With r²SCAN, we obtain for interstitial As in alpha-quartz GeO2 [P3121] a Bader charge of the As atom (defect charge +5) of 2.82 e, a Bader charge of the As atom (defect charge +3) of 1.87 e, a Bader charge of the As atom (defect charge +1) of 1.83 e and a Bader charge of the As atom (defect charge -1) of 0.57 e.
With r²SCAN, we obtain for an As dopant on an O site in zircon-type ZrSiO4 a Bader charge of the As atom (defect charge +5) of 1.76 e, a Bader charge of the As atom (defect charge +3) of 0.59 e, a Bader charge of the As atom (defect charge +1) of -0.47 e, a Bader charge of the As atom (defect charge 0) of -0.99 e and a Bader charge of the As atom (defect charge -1) of -1.46 e.
With r²SCAN, we obtain for an As dopant on a Ce site in ceria (CeO2) [Fm-3m] (remark: this charge state isn't settled) a Bader charge of the As atom (defect charge -1) of 1.83 e.
With r²SCAN, we obtain for an As dopant on an O site in monoclinic zirconia (Wyckoff 4e, neighbour shell 3 × Zr + 1 × O, d_avg = 2.21 Å) a Bader charge of the As atom (defect charge +5) of 1.70 e, a Bader charge of the As atom (defect charge +3) of 0.63 e, a Bader charge of the As atom (defect charge +1) of -0.33 e and a Bader charge of the As atom (defect charge -1) of -1.26 e.